First-principles data

Task: estimate the LAK on r²SCAN geometries result for an O atom (bonded to 1 In and 2 Ga; 2.91 Å from the defect) at an O vacancy holding one H (charge +1; as H on metal; the missing O was bonded to 1 Ga and 2 Zn; nearest metals Ga at 1.9 Å, Zn at 2.1 Å, Zn at 2.2 Å, Zn at 3.0 Å and Ga at 3.0 Å) in reduced-density amorphous InGaZnO4 (ρ = 5.24 g cm⁻³) (remark: such values missed their lab check; a learned potential made the glass; includes a lasting rearrangement of the glass).
Answer: quadrupole coupling C_Q of ¹⁷O 5.44 MHz